First-principles data

Sn6S3Te2Se (space group Cm)
functional: WC
remark: doubtful: it includes the strain energy of another functional's geometry
mixing energy relative to Sn2STe and Sn2SSe in the Cm structure: 6.878 meV per atom

Sc3FeO (space group Pm-3m)
functional: BEEF-vdW
remark: without LO-TO splitting
ω_max(Γ): 450 1/cm

YAgSe2 (space group P2/m)
functional: r2SCAN
conduction-band effective mass: 0.57 mₑ

magnesium dicarbide (space group C2/m)
functional: r2SCAN
mass per unit volume: 2.208 g/cm3
nearest-neighbor distance averaged over all atoms: 1.570 Å
lattice constant a: 6.569 Å
length of lattice vector b: 3.436 Å
c: 6.686 Å
conventional unit cell angle β: 105.6 °
experiment: MgC2 (tetragonal, P42/mnm): density 2.07 g/cm³